First-principles data

Crystal	Symmetry	Method	Result
BaSrInNbO6	F-43m	HSE06	calculated E_g (direct) 5.24 eV; calculated E_g^SOC 5.17 eV
Ca2Pd5Ga5	Pmmm	r2SCAN	G 39.5 GPa; modulus of elasticity 105 GPa; Poisson coefficient 0.33; crystal density 7.49 g/cm³; bulk modulus of elasticity 102 GPa; Ranganathan–Ostoja-Starzewski anisotropy index 0.19
Y₂AgZn₃Al₄	P4̄m2, no. 115	r2SCAN	reflectance at 450 nm 55 %; reflectance at 550 nm 55 %; reflectance at 633 nm 54 %; reflectance at 650 nm 54 %
cubic caesium perchlorate	-	r2SCAN	m_e* (DOS) 0.58 m_0; conduction-band effective DOS at room temperature 1.1e+19 cm^-3; spacing of the two lowest CBs 1.45 eV; effective mass (holes) 6.3 m_0; hole DOS effective mass 22 m_0; N_v at room temperature 2.5e+21 cm^-3